* amorphous Al2O3 film on amorphous SiO2, O atom (bonded to 3 Al at 1.75 to 2.14 Å; 3.6 Å from the defect's centre; 1.2 Å into the amorphous Al2O3 from the interface) at interstitial H (charge -1; 0.5 Å into the amorphous Al2O3 from the interface) in a stack: PBEsol ΔSCF on HSE06 geometries (remark: atoms' shifts narrowly missed their lab check; one small model of the interface; includes a wider rearrangement of the stack) core-level O 1s binding-energy shift (relative to the same atom without the defect) 0.41 eV, initial-state part of the O 1s shift (relative to the same atom without the defect) 0.42 eV, final-state (screening) part of the O 1s shift (relative to the same atom without the defect) -0.01 eV
* amorphous InGaZnO4 generated with a cooling rate of 270 K/ps, O atom (neighbours Ga at 1.84 Å (which has 4 O), Zn at 2.01 Å (4 O), Zn at 2.08 Å (4 O), Zn at 2.10 Å (4 O); 2.9 Å from the defect) at interstitial H (charge -1; as H on metal; nearest metals Zn at 1.6 Å, In at 1.9 Å, Zn at 2.9 Å, In at 3.1 Å and Ga at 3.2 Å): LAK ΔSCF on r2SCAN geometries (remark: not checked against measurements; a learned potential made the glass; usually not the lowest form at this charge; without the cell's charged background, about 0.2 eV higher per unit of positive charge) core-level O 1s binding-energy shift (relative to its element's mean in the defect-free film) 0.29 eV